crystal & space group & system & method & remark & substitution energy [eV] \\
\hline
Gd$_2$Ti$_2$O$_7$ pyrochlore & - & P substitutional on O (next to 4 Gd), 1 out of 28 & DFT (PBEsol) & - & 9.4 \\
Nb$_6$MoRu & I4/mmm, tetragonal & Au substitutional on Ru, 1 out of 4 & optB86b-vdW & doubtful: it includes the strain energy of another functional's geometry & 0.9 \\
Sn$_2$Ge$_3$ & C2, monoclinic & In substitutional on Sn (next to 2 Ge and 2 Sn), 1 out of 12 & DFT (PBEsol) & - & 0.3 \\
Cs$_3$MgH$_5$ & I4/mcm, tetragonal & Ag substitutional on Mg, 1 out of 4 & SevenNet-l3i5 (machine-learned potential) & - & 1.1 \\
cubic antiperovskite Ba$_3$SnO & - & As substitutional on O, 1 out of 8 & MACE-MPA-0+D3(BJ) (machine-learned potential) & - & 5.5 \\
PtPd$_6$Au & P4/mmm, tetragonal & Ni substitutional on Pt, 1 out of 4 & hybrid DFT (HSE06) & doubtful: it includes the strain energy of another functional's geometry & -2.0 \\
TiIrAu & C2/m, monoclinic & Ni substitutional on Ir, 1 out of 12 & r²SCAN+rVV10 & - & 0.4 \\
L12 VCo$_3$ & - & Mo substitutional on vanadium, 1 out of 8 & optB88-vdW & doubtful: it includes the strain energy of another functional's geometry & 0.7 \\
K2Pb2O3 & I213 & Bi substituting for Pb, 1 in 8 & DFT (LDA) & doubtful: it includes the strain energy of another functional's geometry & 0.9 \\
Zr2GaSb3 & P-4m2 & Zn substituting for Ga, 1 in 4 & DFT (PBEsol) & - & 0.4 \\
Rh$_7$Sn & Fm-3m, cubic & In substitutional on Sn, 1 out of 4 & hybrid DFT (HSE06) & doubtful & 0.5 \\
Ca$_2$NI & P6$_3$/mmc, hexagonal & Sr substitutional on Ca, 1 out of 16 & DFT (LDA) & doubtful: it includes the strain energy of another functional's geometry & 0.4 \\